LiReO$_2$F$_4$ (P-42$_1$m) / r2SCAN+rVV10 / net moment: 0.00 μB/atom
Pt$_2$HgIn (P4/mmm) / GGA-PBE / net moment: 0.00 μB/atom